Computed values

Crystal	Symmetry	System	Method	Remark	Result
In3AlRh2Ir2Fe4Hf4	Fmm2	-	rev-vdW-DF2	doubtful: it includes the strain energy of another functional's geometry	ΔHf -0.52 eV atom⁻¹
Al2Ni6Y3	Im-3m	Hf incorporated on the Y sublattice (HfY), 1 of 12 replaced	HSE06 hybrid DFT	-	electronic DOS in a window of about ±0.4 eV centered on the Fermi energy 0.426 states/eV per atom
In2Ir3V	P4/mmm	(110) face, 8.2 Å thick film	r2SCAN meta-GGA	-	surface energy γ 1.73 J m⁻²
RuMgAs	P-62m	(10-10) face, 5.8 Å thick film	r2SCAN meta-GGA	-	surface energy γ 1.51 J m⁻²
MnCr2	P-3m1	(10-11) face, 9.9 Å thick film	vdW-DF3-opt1	doubtful: it includes the strain energy of another functional's geometry	surface energy γ 3.67 J m⁻²
KRbGeF6	P3m1	-	SevenNet-0 (machine-learned potential)	-	G_VRH 8.04 GPa; Young's modulus (Voigt–Reuss–Hill average) 20.96 GPa; maximum zone-centre vibrational frequency of the computational cell 544.7 1/cm; mixing energy relative to K2GeF6 and Rb2GeF6 in the P-3m1 structure 3.235 meV atom⁻¹; isotropic Poisson ratio (VRH) 0.303; polycrystalline P-wave velocity 2.840 km s⁻¹
Al6CoRh2Ru3	Immm	-	MACE-MPA-0 (machine-learned potential)	-	atomic volume 13.2 Å3/atom
PdRuSc2	P4/mmm	-	PET-MAD-S 1.6 (machine-learned potential)	without LO-TO splitting	highest-frequency Γ mode without LO–TO splitting 313 1/cm
Ga3In3P2Sb2As2	C2	-	DFT (PBEsol)	-	ΔHf -0.17 eV atom⁻¹
Si5C7	Pmm2	As incorporated on the Si sublattice (AsSi) (site 4 of 5), 1 of 20 replaced	DFT (PBEsol)	-	electronic DOS in a window of about ±0.4 eV centered on the Fermi energy 0.120 states/eV per atom
In7P3As3Sb	Imm2	neutral Sb-on-P antisite defect (SbP) (site 2 of 3), supercell size: 28 atoms, reference: pure elements	PET-OMAD-S (machine-learned potential)	-	formation energy E_f 0.42 eV
Rh2MnTi	P4/mmm	(110) face, 4.3 Å thick film	HSE06 hybrid DFT	doubtful: it includes the strain energy of another functional's geometry	surface energy γ 2.04 J m⁻²